Simulation summary

Calculations on SiH₂F₂(ads) → SiHF₂(ads) + H(ads) on Si-terminated CoSi₂(111) with harmonic transition-state theory on r2SCAN+rVV10//rev-vdW-DF2 (remark: the same calculation in rev-vdW-DF2 missed its lab check on barriers; the saddle is mainly another motion than the bond's breaking) yield a log10 of the forward rate constant in s⁻¹ (200 °C) of 9.4, a log10 of the forward rate constant in s⁻¹ (300 °C) of 9.8, a log10 of the forward rate constant in s⁻¹ (400 °C) of 10.1, a log10 of the backward rate constant in s⁻¹ (300 °C, per site at unit coverages) of -0.2 and a log10 of the reaction probability per collision from the gas (300 °C) of -3.5.

With harmonic transition-state theory on RPBE//rev-vdW-DF2, we obtain for CH₃NHC(ads) → CH₂NHC(ads) + H(ads) on Ni-terminated δ-Ni₂Si(100) (axes b < a < c) a log10 of the forward rate constant in s⁻¹ (200 °C) of 3.5, a log10 of the forward rate constant in s⁻¹ (300 °C) of 5.2, a log10 of the forward rate constant in s⁻¹ (400 °C) of 6.3 and a log10 of the backward rate constant in s⁻¹ (300 °C, per site at unit coverages) of 11.4.

Calculations on the reaction CH3CCHC(C)O* → CH3CCHCC* + O* on Mo(321) with harmonic transition-state theory on r2SCAN+rVV10//rev-vdW-DF2 (remark: the same calculation in rev-vdW-DF2 missed its lab check on barriers) yield a log10 of the forward rate constant in s⁻¹ (200 °C) of 6.5, a log10 of the forward rate constant in s⁻¹ (300 °C) of 7.6, a log10 of the forward rate constant in s⁻¹ (400 °C) of 8.5 and a log10 of the backward rate constant in s⁻¹ (300 °C, per site at unit coverages) of -7.5.

Calculations on SiClOC(CH₃)(CHC(CH₃)(O))(a) fragmentation to acac(a) + SiCl(a) on (011)-oriented PtSi with a terminating layer of Si (axes chosen so that b < a < c) (acac: acetylacetonate) with harmonic transition-state theory on rev-vdW-DF2 (remark: this method missed its lab check on barriers; the barrier may be too low, as DFT didn't follow the whole path) yield a log10 of the forward rate constant in s⁻¹ (200 °C) of -2.9, a log10 of the forward rate constant in s⁻¹ (300 °C) of 0.3, a log10 of the forward rate constant in s⁻¹ (400 °C) of 2.5 and a log10 of the backward rate constant in s⁻¹ (300 °C, per site at unit coverages) of 4.3.